Calculated properties

formula & symmetry & system & method & remark & net magnetic moment μ [μ_B/atom] \\
\hline
trigonal uranium sesquinitride & P-3m1 & (0001) surface, thickness t = 5.7 Å & DFT (PBEsol) & - & 0.6 \\
tetragonal CrPd2Au & P4/mmm & - & r²SCAN+SOC & - & 0.9 \\
tetragonal Al2Rh2Ni3Ag & P-4m2 & - & DFT (r2SCAN) & - & 0.2 \\
orthorhombic FeNi3B2 & Fmm2 & - & DFT (PBEsol) & - & 0.3 \\
tetragonal NiBi2O6 & P42/mnm & - & SOGGA & doubtful & 0.1 \\
FeCo4Al3 & P4/mmm & (110) surface, 10.0 Å film & DFT (PBEsol) & - & 0.6 \\
tetragonal gadolinium niobate & - & - & PBEsol+SOC & - & 1.2 \\
tetragonal Mn3GeC & I4/mcm & - & BEEF-vdW & - & 0.9 \\
orthorhombic vanadium(III) oxychloride & Pmmn & atomically thin sheet, 1 ML & r²SCAN+D3(BJ) & - & 0.7 \\
orthorhombic Hf2TiVO8 & Imm2 & - & HSEsol & - & 0.1 \\
SrCoGe2 & R-3m & (11-20) surface, 8.0 Å film & DFT (r2SCAN) & doubtful & 0.3 \\
tetragonal CaMnSb2 & P4/nmm & (100) surface, thickness t = 6.4 Å & mBEEF & not the ground state & 0.7 \\